Calculated properties

Compound, Space group, Method, GaAl5As4Sb2–GaAl5P4Sb2 mixing energy (P3m1 endmembers as reference) [meV/atom]
Ga2Al10AsP7Sb4, Cm, optPBE-vdW, 3.178